Simulation summary

Calculations on BaLaIO6 [P312] with r²SCAN yield an atomic volume of 17.9 Å^3/atom.
Calculations on Sr4CoHfO8 [Cmmm] with r2SCAN+U shifted to the HSE06 gap yield a refractive index along the a axis at 589 nm of 2.19, a refractive index along the b axis at 589 nm of 2.28 and a nc(589 nm) of 2.18.
Calculations on tetragonal Mg3Rh5Si2 [P4/mbm] with r²SCAN yield an ε2^inter(0.5 eV) of 79, an ε2^inter(0.75 eV) of 43, an ε2^inter(1 eV) of 28, an ε2^inter(1.25 eV) of 22, an ε2^inter(1.5 eV) of 20 and an ε2^inter(2 eV) of 16.
Calculations on tetragonal ScHf2Al2 [P4/mbm] with r²SCAN yield a mean Sc Bader volume of 13.3 Å3, a mean Hf Bader volume of 20.9 Å3 and a mean Al Bader volume of 22.7 Å3.
Calculations on triclinic Fe7Sb10O18Br8 [P-1] with r2SCAN+U+rVV10 yield a modulus of rigidity (G) of 14.2 GPa, an E-modulus of 37.2 GPa, a Poisson's ratio ν of 0.31, a ρ_calc of 5.20 g/cm³, a K of 28.1 GPa and a Ranganathan–Ostoja-Starzewski anisotropy index of 6.2.
With r²SCAN, we obtain for tetragonal CuZn2GeSe4 [I-42m] a resistivity–mean free path product along the worst axis of 108 ×10⁻¹⁶ Ω m².
Calculations on monoclinic SrTiGeO5 [P21/c] with r²SCAN yield an electron density-of-states effective mass of 1.6 m_0, a 300 K effective density of conduction-band states NC of 5.1e+19 cm^-3, an energy distance from the lowest conduction band to the next of 0.12 eV, a hole effective mass mh* of 3.4 m_0, a hole DOS mass mdh of 7.0 m_0 and a VB effective density of states at 300 K of 4.7e+20 cm^-3.
Calculations on orthorhombic La2PtZn5 [Cmcm] with r²SCAN yield an atomic volume of 20.2 Å^3/atom.
In the lab, AgF (NaCl type, Fm-3m) shows an electronic permittivity of 3 (infrared reflectivity oscillator fit). In the lab, AgF (phase not stated) shows a refractive index of 1.73 (long-wavelength limit, n infinity). Calculations on hexagonal AgF [P-6m2] with r2SCAN shifted to the HSE06 gap yield a n∞ of 1.94, a clamped-ion dielectric permittivity ε(∞) of 3.78, a refractive index at 589 nm of 2.04, a long-wavelength Δn of 0.009, a birefringence value (Δn) at λ = 589 nm of 0.017 and a photon energy at which the direct absorption coefficient reaches 1 μm⁻¹ of 2.60 eV.
Calculations on orthorhombic V3Co5 [Cmmm] with r²SCAN yield a resistivity–mean free path product along the worst axis of 17.0 ×10⁻¹⁶ Ω m² and a transport spin polarization Pt of 18 %.
Calculations on Sr4Rh [Cmce] with r2SCAN+rVV10 yield a minimum strontium–rhodium bond distance d_min of 2.88 Å.
Calculations on Mg6RhSb2 [P-62m] with r²SCAN yield a DOS at the Fermi level (SOC included) of 0.36 per eV per atom.
Calculations on hexagonal Y3CuAl5 [P-62m] with r²SCAN yield a resistivity–mean free path product along the worst axis of 25.0 ×10⁻¹⁶ Ω m².
With r²SCAN, we obtain for Heusler Cu2TiIn [Fm-3m] a bulk modulus B of 135 GPa.
Calculations on orthorhombic TbPdGe2 [Immm] with r²SCAN yield an elastic constant C44 of 57.4 GPa, an elastic constant C55 of 36.7 GPa and an elastic constant C66 of 51.7 GPa.
With r²SCAN, we obtain for NaCa2SbO [P4/mmm] a Ca NQCC (absolute value) of 5.05 MHz, a Ca NQR frequency ν_NQR (highest line) of 1.08 MHz, a Sb-site Vzz of 3.83 ×10²¹ V/m², a Sb-site field-gradient asymmetry parameter of 0.00, a Sb NQCC (absolute value) of 50.2 MHz and a Sb NQR frequency ν_NQR (highest line) of 15.1 MHz.